With r2SCAN, we obtain for a neutral Se vacancy in Cd6SSe2Te3 (P-4m2) (24-atom cell) a mean radial displacement of the defect's first coordination shell (positive outward) of 0.004 angstrom and a largest displacement magnitude among host-lattice atoms of 0.825 angstrom.
With r2SCAN, we obtain for neutral zirconium on the niobium site (Zr_Nb) in tetragonal Zr₄NbN₄ (I4/m) (36-atom cell) a mean radial displacement of the defect's first coordination shell (positive outward) of 0.020 angstrom and a largest displacement magnitude among host-lattice atoms of 0.027 angstrom.
Calculations on a neutral O vacancy (site 1 of 3) in Sr2MnWO6 (P21/c) (40-atom cell) with r2SCAN (remark: not the ground state) yield a mean radial displacement of the defect's first coordination shell (positive outward) of 0.033 angstrom and a largest displacement magnitude among host-lattice atoms of 0.181 angstrom.
With r2SCAN, we obtain for a neutral vacancy on the carbon sublattice (V_C) (site 1 of 3) in rhombohedral Hf₄TaC₅ (R-3m) (30-atom cell) a mean radial displacement of the defect's first coordination shell (positive outward) of 0.097 angstrom and a largest displacement magnitude among host-lattice atoms of 0.097 angstrom.
Calculations on neutral palladium on the gold site (Pd_Au) (site 2 of 2) in hexagonal PdAu₆Sn (P-6m2) (24-atom cell) with r2SCAN yield a mean radial displacement of the defect's first coordination shell (positive outward) of -0.023 angstrom and a largest displacement magnitude among host-lattice atoms of 0.101 angstrom.
Calculations on a neutral vacancy on the gallium sublattice (V_Ga) in trigonal LaGa₂Ge₂ (P-3m1) (30-atom cell) with r2SCAN yield a mean radial displacement of the defect's first coordination shell (positive outward) of 0.079 angstrom and a largest displacement magnitude among host-lattice atoms of 0.267 angstrom.
With r2SCAN, we obtain for a neutral Pd vacancy in Y2Pd2Ga3 (C2/m) (28-atom cell) a mean radial displacement of the defect's first coordination shell (positive outward) of -0.025 angstrom and a largest displacement magnitude among host-lattice atoms of 0.202 angstrom.
Calculations on a neutral Te-on-Hg antisite (next to 2 S and 2 Te) in Hg2Zn2STe3 (Cm) (32-atom cell) with r2SCAN yield a mean radial displacement of the defect's first coordination shell (positive outward) of 0.047 angstrom and a largest displacement magnitude among host-lattice atoms of 0.840 angstrom.
Calculations on a neutral Fe-on-Pt antisite in MnFe3Co3Pt (P4mm) (32-atom cell) with PBEsol (remark: not the ground state) yield a mean radial displacement of the defect's first coordination shell (positive outward) of -0.045 angstrom and a largest displacement magnitude among host-lattice atoms of 0.053 angstrom.
With r2SCAN, we obtain for a neutral vacancy on the gold sublattice (V_Au) (site 2 of 2) in orthorhombic Au₂Ag (Pnma) (24-atom cell) a mean radial displacement of the defect's first coordination shell (positive outward) of -0.044 angstrom and a largest displacement magnitude among host-lattice atoms of 0.113 angstrom.
Calculations on neutral titanium on the arsenic site (Ti_As) in cubic Ti₄As₃ (I-43d) (28-atom cell) with r2SCAN yield a mean radial displacement of the defect's first coordination shell (positive outward) of 0.093 angstrom and a largest displacement magnitude among host-lattice atoms of 0.124 angstrom.
Calculations on a neutral Ca vacancy (9-fold site) in Ca5Si2Bi (Fmmm) (32-atom cell) with r2SCAN yield a mean radial displacement of the defect's first coordination shell (positive outward) of -0.053 angstrom and a largest displacement magnitude among host-lattice atoms of 0.373 angstrom.
Calculations on a neutral Se vacancy (next to 2 Hf and 1 Ti) in Hf3TiSe6Te2 (P2/m) (24-atom cell) with r2SCAN+D3(BJ) yield a mean radial displacement of the defect's first coordination shell (positive outward) of 0.310 angstrom and a largest displacement magnitude among host-lattice atoms of 0.381 angstrom.
With HSE06+D3, we obtain for a neutral vacancy on the hydrogen sublattice (V_H) (site 1 of 2) in monoclinic N₂H₃I₃ (P2₁/m) (32-atom cell) a mean radial displacement of the defect's first coordination shell (positive outward) of 0.094 angstrom and a largest displacement magnitude among host-lattice atoms of 0.677 angstrom.
With r2SCAN, we obtain for neutral rhodium on the aluminum site (Rh_Al) in tetragonal Rh₃Al (P4/mbm) (32-atom cell) a mean radial displacement of the defect's first coordination shell (positive outward) of 0.033 angstrom and a largest displacement magnitude among host-lattice atoms of 0.047 angstrom.
With r2SCAN+rVV10, we obtain for a neutral Mo-on-Te antisite (site 1 of 4) in TiMo3Te8 (Cm) (24-atom cell) a mean radial displacement of the defect's first coordination shell (positive outward) of -0.137 angstrom and a largest displacement magnitude among host-lattice atoms of 0.291 angstrom.